Calculated properties

Task: estimate the r2SCAN result for ZrNiCuAl (F-43m).
Answer: near-Fermi-level density of states (DOS, window half-width ≈ 0.2 eV) 0.419 states/eV per atom and Fermi-surface average of vF 3.889 10⁵ m/s

Q: What does PBEsol give for Y2ScAg (P4mm) (in the unit cell of Y2ScZn)?
A: The near-Fermi-level density of states (DOS, window half-width ≈ 0.2 eV) is 1.460 states/eV per atom, the Fermi-surface average of vF is 2.285 10⁵ m/s, the Drude ħω_p (rms average over x, y and z) is 3.357 eV, the Drude plasma frequency for light polarized in the basal plane is 3.706 eV, the bare c-axis plasma frequency ωp,c is 2.516 eV and the ρ × λ (directional average) is 12.62 10⁻¹⁶ Ω m².

Q: What does SCAN+rVV10 give for BaCa3Pd (Pm-3m) (remark: doubtful)?
A: The near-Fermi-level density of states (DOS, window half-width ≈ 0.2 eV) is 0.820 states/eV per atom.

Q: What does optB88-vdW give for La2PtCuC (P4/mmm)?
A: The near-Fermi-level density of states (DOS, window half-width ≈ 0.2 eV) is 0.789 states/eV per atom.